Q: What does HSE12 give for the (101) surface of Ag9Cu [P4/m] (6.8 Å film) (remark: doubtful: the k-mesh, or the interpolation on it, may be too coarse)?
A: The average DOS within approximately ±0.2 eV of the Fermi level is 0.213 states/eV per atom.

Q: What does HSE give for the (110) surface of Mg3Sc4Cu [P4/mmm] (11.5 Å film)?
A: The average DOS within approximately ±0.2 eV of the Fermi level is 0.815 states/eV per atom.

Q: What does r²SCAN give for a (101)-oriented surface of La-Cu-Ga compound La₂Cu₂Ga [P4/mbm] (5.2 Å film) (remark: doubtful)?
A: The average DOS within approximately ±0.2 eV of the Fermi level is 0.754 states/eV per atom.

Q: What does BLYP give for the Ag-Cu compound AgCu₈ [R3̄]?
A: The average DOS within approximately ±0.2 eV of the Fermi level is 0.286 states/eV per atom.

Task: estimate the SCAN+rVV10 result for a (101)-oriented surface of Sc-Zr-Ag compound Sc₄ZrAg₅ [P4/mmm] (9.9 Å film).
Answer: average DOS within approximately ±0.2 eV of the Fermi level 0.948 states/eV per atom

Q: What does GGA-PBEsol give for a (100)-oriented surface of uranium iridium silicide (UIr₂Si₂) [P4/nmm] (6.1 Å film) (remark: not the ground state)?
A: The average DOS within approximately ±0.2 eV of the Fermi level is 1.739 states/eV per atom, the spin polarization around the Fermi energy is 59.98 % and the maximum spin magnetic moment on a single atom is 2.085 μ_B.

Task: estimate the HSE result for a (001)-oriented surface of zirconium rhodium antimonide (ZrRh₈Sb₂) [Immm] (18.2 Å film).
Answer: average DOS within approximately ±0.2 eV of the Fermi level 0.638 states/eV per atom

Task: estimate the DFT-LDA result for the Ba-Ca compound Ba₂Ca₇ [P3̄1m].
Answer: average DOS within approximately ±0.2 eV of the Fermi level 1.373 states/eV per atom

Q: What does MS1 give for a thin (010)-oriented layer of Cr-Ir-Ni compound CrIrNi (about 8 Å thick (on the ordered crystal's own axes), with Mn for the outermost Cr) (remark: doubtful)?
A: The average DOS within approximately ±0.2 eV of the Fermi level is 0.813 states/eV per atom, the spin polarization around the Fermi energy is -3.16 % and the maximum spin magnetic moment on a single atom is 3.426 μ_B.

Q: What does GAM give for a thin (100)-oriented layer of Sr-Au-Zn-In compound SrAu₄ZnIn (about 7 Å thick)?
A: The average DOS within approximately ±0.2 eV of the Fermi level is 0.354 states/eV per atom.

Task: estimate the HSE result for a (110)-oriented surface of Ti-Pt-Pd compound Ti₅Pt₄Pd [P4/mmm] (3.9 Å film).
Answer: average DOS within approximately ±0.2 eV of the Fermi level 0.813 states/eV per atom

Q: What does vdW-DF give for a (100)-oriented surface of barium nickel zinc arsenide (BaNiZnAs₂) [I4̄m2] (8.2 Å film)?
A: The average DOS within approximately ±0.2 eV of the Fermi level is 0.517 states/eV per atom.

Q: What does r2SCAN+SOC give for a (110)-oriented surface of V-W compound V₃W₅ [P4/mmm] (8.7 Å film) (remark: doubtful)?
A: The average DOS within approximately ±0.2 eV of the Fermi level is 0.660 states/eV per atom.

Task: estimate the GGA-PBEsol result for a (100)-oriented surface of La-Pt-Ga-Al compound LaPtGa₂Al [Imm2] (4.3 Å film).
Answer: average DOS within approximately ±0.2 eV of the Fermi level 0.869 states/eV per atom

Task: estimate the HSE result for a thin (010)-oriented layer of barium strontium gallium silicide (BaSr₂Ga₂Si₂) (about 12 Å thick (on the ordered crystal's own axes)).
Answer: average DOS within approximately ±0.2 eV of the Fermi level 0.382 states/eV per atom

Q: What does HSE give for the (100) surface of LaPtAuSi2 [P4/nmm] (10.8 Å film)?
A: The average DOS within approximately ±0.2 eV of the Fermi level is 0.381 states/eV per atom.